First-principles data

RbSe2 in I4/mmm, No. 139; r2SCAN; basal-plane ρλ 36.06 10⁻¹⁶ Ω m²; c-axis resistivity–mean free path product 10.56 10⁻¹⁶ Ω m²
ScC2 in P6/mmm, on the lattice of ScB2; PBEsol; basal-plane ρλ 4.814 10⁻¹⁶ Ω m²; c-axis resistivity–mean free path product 9.190 10⁻¹⁶ Ω m²
PtRh in P-3m1, No. 164; r2SCAN; basal-plane ρλ 4.501 10⁻¹⁶ Ω m²; c-axis resistivity–mean free path product 6.630 10⁻¹⁶ Ω m²
TaHfC2 in P-3m1, No. 164, constrained to the TaNbC2 lattice; PBEsol; basal-plane ρλ 11.73 10⁻¹⁶ Ω m²; c-axis resistivity–mean free path product 13.45 10⁻¹⁶ Ω m²
HfNbN in P3m1, No. 156, constrained to the HfMoN lattice; PBEsol; basal-plane ρλ 30.58 10⁻¹⁶ Ω m²; c-axis resistivity–mean free path product 25.99 10⁻¹⁶ Ω m²
nickeline (NiAs); r2SCAN; basal-plane ρλ 8.906 10⁻¹⁶ Ω m²; c-axis resistivity–mean free path product 7.722 10⁻¹⁶ Ω m²
Pt2Si in I4/mmm, -3% biaxial strain in the (001) plane; PBEsol; basal-plane ρλ 13.14 10⁻¹⁶ Ω m²; c-axis resistivity–mean free path product 6.443 10⁻¹⁶ Ω m²; strain energy per atom 33.35 meV/atom; mean biaxial stress (tension positive) -11.73 GPa
Ti in Fm-3m, +1.6% biaxial strain in the (111) plane, other dimensions held; optB86b-vdW; basal-plane ρλ 5.394 10⁻¹⁶ Ω m²; c-axis resistivity–mean free path product 5.706 10⁻¹⁶ Ω m²; strain energy per atom 6.136 meV/atom; mean biaxial stress (tension positive) 3.932 GPa